compound; system; theory; remark; ¹⁷O quadrupole coupling constant (C_Q) [MHz]
amorphous ternary oxide containing indium and gallium in a mole ratio of 1 to 5; "O atom (bonded to 3 Ga; 2.74 Å from the defect) at interstitial H (charge -1; as a hydroxyl; nearest metals Ga at 2.5 Å, In at 2.7 Å, Ga at 2.7 Å, Ga at 2.9 Å and Ga at 2.9 Å)"; LAK on r2SCAN geometries; "such values missed their lab check; a learned potential made the glass; metals trap two of the electrons, and in HSE06 such forms are almost never as stable as charge +1"; 5.18